r2SCAN predicts that V_Nb⁰ (site 1 of 4) in TiNb₁₅ (Pm3̄m, no. 221) (32-atom supercell) has a density of states N(E) averaged over approximately E_F ± 0.4 eV of 1.255 states/eV per atom.

r2SCAN gives SnSi₅C₂Ge₄ (P3m1, no. 156) a density of states N(E) averaged over approximately E_F ± 0.4 eV of 0.071 states/eV per atom.

r2SCAN predicts that Ge_Ga⁰ (4-fold site) in Sr₂Zn₄Ga₃Ge (C222, no. 21) (30-atom supercell) has a density of states N(E) averaged over approximately E_F ± 0.4 eV of 0.325 states/eV per atom.

PBEsol gives Ba₃Sr₂Ca (Pm, no. 6) a density of states N(E) averaged over approximately E_F ± 0.4 eV of 1.566 states/eV per atom, an arithmetic mean of the Voigt and Reuss shear moduli of 5.79 GPa, a VRH-averaged elastic modulus E of 14.68 GPa, a maximum zone-centre vibrational frequency of the computational cell of 105.2 cm^-1, an enthalpy of mixing ΔH_mix from the P6̄2m end members Ba₅Ca and Sr₅Ca of 2.278 meV atom⁻¹ and a Poisson's ratio (Voigt–Reuss–Hill average) of 0.267.

r2SCAN gives Ti substituting for Si in Hf5Si3 (P63/mcm) (1 in 12) a density of states N(E) averaged over approximately E_F ± 0.4 eV of 0.547 states/eV per atom.

PBEsol predicts that Cd substituting for Pd in TiPd2 (I4/mmm) (1 in 18) has a density of states N(E) averaged over approximately E_F ± 0.4 eV of 0.613 states/eV per atom.

HSEsol predicts that V_Mo⁰ in Mo₄Cr₅ (I4/mmm, no. 139) (27-atom supercell) has a density of states N(E) averaged over approximately E_F ± 0.4 eV of 0.539 states/eV per atom.

HSE06 gives Zr₃TiMoC₅ (Cm, no. 8) a density of states N(E) averaged over approximately E_F ± 0.4 eV of 0.171 states/eV per atom.

LDA gives Mg₃YSc₃ (P6₃/m, no. 176) a density of states N(E) averaged over approximately E_F ± 0.4 eV of 1.419 states/eV per atom.

HSE06 gives S_As⁰ in NpAsS (P4/nmm, no. 129) (24-atom supercell) a density of states N(E) averaged over approximately E_F ± 0.4 eV of 0.202 states/eV per atom, a spin polarization near the Fermi level of 25.24 % and a highest spin moment of any atom of 3.510 μ_B.

HSE06 predicts that Cᵢ⁰ in tI32-BaGe₃ (32-atom supercell) has a density of states N(E) averaged over approximately E_F ± 0.4 eV of 0.301 states/eV per atom.

MS-B86bl predicts that Ga_Ir⁰ (site 3 of 3) in Ca₂Ir₄ZnGa₃ (P4̄m2, no. 115) (30-atom supercell) has a density of states N(E) averaged over approximately E_F ± 0.4 eV of 0.442 states/eV per atom.